Computed values

DD-PBE0 on HSE06 geometries gives a pair made of F at the O position and W at the Hf position in HfZrO4 (Pc) (polar orthorhombic phase, Hf and Zr in alternate (001) planes, charge 0, spin 3/2, on the O site with 2 Hf and 1 Zr at a mean 2.11 Å, about C1 symmetry, nucleus: O with 2 Zr at 2.01 to 2.14 Å and 1 W at 2.06 Å, 2.06 Å from the atom with the most spin) an isotropic ¹⁷O hyperfine coupling a of -1.45 MHz, an axial ¹⁷O hyperfine coupling b (A∥ = a + 2b) of 2.08 MHz and a net spin on the atom (in its Voronoi cell) of 0.113 electrons.

DD-PBE0 on HSE06 geometries predicts that Pb at the Zr position in monoclinic ZrO2 (charge +1, spin 1/2, about C1 symmetry, nucleus: O with 2 Zr at 2.07 to 2.18 Å and 1 Pb at 2.11 Å, 3.03 Å from the atom with the most spin) has an isotropic ¹⁷O hyperfine coupling a of -0.57 MHz, an axial ¹⁷O hyperfine coupling b (A∥ = a + 2b) of -3.24 MHz, a quadrupole coupling eQVzz/h of ¹⁷O of -5.27 MHz and a net spin on the atom (in its Voronoi cell) of 0.015 electrons.

r2SCAN on HSE06 geometries gives a pair made of Ti at the Hf position and Y at the Hf position in HfSiO4 (I41/amd) (charge 0, spin 1/2, about C1 symmetry, nucleus: O with 1 Si at 1.62 Å and 2 Hf at 2.20 to 2.26 Å, 4.53 Å from the atom with the most spin) (remark: in a test radical the isotropic part was over 25% off the all-electron value) an isotropic ¹⁷O hyperfine coupling a of -3.60 MHz and an axial ¹⁷O hyperfine coupling b (A∥ = a + 2b) of -5.41 MHz.

r2SCAN on HSE06 geometries gives a pair made of N at the O position and W at the In position in InGaZnO4 (P2/m) (Ga and Zn ordered in rows, charge +1, spin 1/2, on the In site with 6 O at a mean 2.19 Å and the O site with 1 Ga and 3 In at a mean 2.15 Å, about Cs symmetry, nucleus: O with 1 Ga at 1.96 Å and 3 In at 2.18 to 2.22 Å, 4.09 Å from the atom with the most spin, mean of 2 alike) (remark: sensitive to the k-mesh; in a test radical the isotropic part was over 25% off the all-electron value) an isotropic ¹⁷O hyperfine coupling a of -10.4 MHz and an axial ¹⁷O hyperfine coupling b (A∥ = a + 2b) of -1.37 MHz.

DD-PBE0 on HSE06 geometries gives a pair made of Li at the Ga position and S at the O position in monoclinic Ga2O3 (charge +1, spin 1/2, on the Ga site with 4 O at a mean 1.84 Å and the O site with 3 Ga at a mean 1.91 Å, about C1 symmetry, nucleus: O with 3 Ga at 1.84 to 1.90 Å, 3.22 Å from the atom with the most spin) (remark: this charge is never the stable one) an isotropic ¹⁷O hyperfine coupling a of -9.23 MHz, an axial ¹⁷O hyperfine coupling b (A∥ = a + 2b) of -3.39 MHz, a quadrupole coupling eQVzz/h of ¹⁷O of 7.24 MHz and a net spin on the atom (in its Voronoi cell) of 0.022 electrons.

PBEsol on HSE06 geometries predicts that a pair made of S at the O position and S at the O position in ZnO (charge +1, spin 1/2, about Cs symmetry, nucleus: O with 4 Zn at 1.93 to 1.99 Å, 3.36 Å from the atom with the most spin, mean of 4 alike) (remark: this charge is never the stable one) has an isotropic ¹⁷O hyperfine coupling a of -0.64 MHz, an axial ¹⁷O hyperfine coupling b (A∥ = a + 2b) of -2.62 MHz, a quadrupole coupling eQVzz/h of ¹⁷O of -0.65 MHz and a net spin on the atom (in its Voronoi cell) of 0.015 electrons.

DD-PBE0 on HSE06 geometries gives S on O's site next to Sn on Hf's site in monoclinic HfO2 (P21/c) (charge -1, spin 1/2, on the O site with 3 Hf at a mean 2.08 Å, about C1 symmetry, nucleus: O with 3 Hf at 2.09 to 2.24 Å and 1 Sn at 2.13 Å, 2.13 Å from the atom with the most spin) (remark: this charge is never the stable one) an isotropic ¹⁷O hyperfine coupling a of -86.0 MHz, an axial ¹⁷O hyperfine coupling b (A∥ = a + 2b) of -9.01 MHz, a quadrupole coupling eQVzz/h of ¹⁷O of -1.99 MHz and a net spin on the atom (in its Voronoi cell) of 0.070 electrons.

DD-PBE0 on HSE06 geometries predicts that P on O's site in bixbyite In2O3 (Ia-3) (charge +2, spin 1/2, about C1 symmetry, nucleus: O with 4 In at 2.13 to 2.24 Å, 3.55 Å from the atom with the most spin) (remark: this charge is never the stable one) has an isotropic ¹⁷O hyperfine coupling a of -10.8 MHz, an axial ¹⁷O hyperfine coupling b (A∥ = a + 2b) of -5.09 MHz, a quadrupole coupling eQVzz/h of ¹⁷O of 1.62 MHz and a net spin on the atom (in its Voronoi cell) of 0.033 electrons.

r2SCAN on HSE06 geometries predicts that a pair made of C at the O position and Y at the Al position in α-Al2O3 (charge +3, spin 1/2, about C1 symmetry, nucleus: O with 1 C at 1.41 Å, 2 Al at 1.91 to 2.11 Å and 1 Y at 2.39 Å, 1.41 Å from the atom with the most spin) (remark: in a test radical the isotropic part was over 25% off the all-electron value) has an isotropic ¹⁷O hyperfine coupling a of -14.9 MHz and an axial ¹⁷O hyperfine coupling b (A∥ = a + 2b) of -12.1 MHz.

PBEsol on HSE06 geometries gives Cr at the Ti position in rutile (TiO2) (charge 0, spin 1, about C2 symmetry, nucleus: O with 1 Cr at 1.76 Å and 2 Ti at 2.09 Å, 1.76 Å from the atom with the most spin) an isotropic ¹⁷O hyperfine coupling a of 5.02 MHz, an axial ¹⁷O hyperfine coupling b (A∥ = a + 2b) of 6.57 MHz, a quadrupole coupling eQVzz/h of ¹⁷O of 2.23 MHz and a net spin on the atom (in its Voronoi cell) of -0.044 electrons.

DD-PBE0 on HSE06 geometries gives Al on Y's site next to N on O's site in cubic Y2O3 (Ia-3) (charge +2, spin 1/2, on the Y site with 6 O at a mean 2.28 Å, about C1 symmetry, nucleus: O with 1 N at 1.39 Å and 3 Y at 2.27 to 2.54 Å, 1.39 Å from the atom with the most spin) an isotropic ¹⁷O hyperfine coupling a of -18.7 MHz, an axial ¹⁷O hyperfine coupling b (A∥ = a + 2b) of -32.3 MHz, a quadrupole coupling eQVzz/h of ¹⁷O of -11.5 MHz and a net spin on the atom (in its Voronoi cell) of 0.174 electrons.

hybrid DFT (HSE06) gives a pair made of N at the O position and Ti at the Mg position in MgO (charge +2, spin 1/2, about C2v symmetry, nucleus: O with 1 Ti at 1.98 Å and 5 Mg at 2.14 to 2.28 Å, 2.81 Å from the atom with the most spin, mean of 4 alike) an isotropic ¹⁷O hyperfine coupling a of -2.73 MHz, an axial ¹⁷O hyperfine coupling b (A∥ = a + 2b) of -3.66 MHz, a quadrupole coupling eQVzz/h of ¹⁷O of -0.85 MHz, a field-gradient asymmetry η of 0.31, a net spin on the atom (in its Voronoi cell) of 0.019 electrons and a net p spin on the atom (in its PAW sphere) of 0.017 electrons.

r2SCAN on HSE06 geometries gives a pair made of N at the O position and Zn at the Sn position in rutile SnO2 (charge -2, spin 1/2, about C2v symmetry, nucleus: O with 3 Sn at 2.03 to 2.08 Å, 3.23 Å from the atom with the most spin, mean of 2 alike) (remark: in a test radical the isotropic part was over 25% off the all-electron value) an isotropic ¹⁷O hyperfine coupling a of 2.82 MHz and an axial ¹⁷O hyperfine coupling b (A∥ = a + 2b) of 0.30 MHz.

hybrid DFT (HSE06) gives Au at the Ge position in rutile GeO2 (charge 0, spin 1/2, about C2h symmetry, nucleus: O with 3 Ge at 1.88 to 1.90 Å, 4.34 Å from the atom with the most spin, mean of 2 alike) an isotropic ¹⁷O hyperfine coupling a of -5.49 MHz, an axial ¹⁷O hyperfine coupling b (A∥ = a + 2b) of -0.91 MHz, a quadrupole coupling eQVzz/h of ¹⁷O of 8.09 MHz, a field-gradient asymmetry η of 0.08, a net spin on the atom (in its Voronoi cell) of 0.005 electrons and a net s spin on the atom (in its PAW sphere) of 0.001 electrons.

PBEsol on HSE06 geometries gives Ge on Si's site next to interstitial Na in α-quartz SiO2 (P3221) (charge 0, spin 1/2, about C1 symmetry, nucleus: O with 1 Si at 1.60 Å, 1 Ge at 1.84 Å and 1 Na at 2.34 Å, 1.84 Å from the atom with the most spin) (remark: this charge is never the stable one) an isotropic ¹⁷O hyperfine coupling a of -24.9 MHz, an axial ¹⁷O hyperfine coupling b (A∥ = a + 2b) of -4.65 MHz, a quadrupole coupling eQVzz/h of ¹⁷O of -5.37 MHz and a net spin on the atom (in its Voronoi cell) of 0.030 electrons.

DD-PBE0 on HSE06 geometries predicts that La on Zr's site next to interstitial H in ZrSiO4 (I41/amd) (charge +1, spin 1/2, about C1 symmetry, nucleus: O with 1 Si at 1.68 Å, 1 Zr at 2.22 Å and 1 La at 2.58 Å, with the most spin) (remark: this charge is never the stable one) has an isotropic ¹⁷O hyperfine coupling a of -60.3 MHz, an axial ¹⁷O hyperfine coupling b (A∥ = a + 2b) of -81.7 MHz, a quadrupole coupling eQVzz/h of ¹⁷O of -8.57 MHz and a net spin on the atom (in its Voronoi cell) of 0.512 electrons.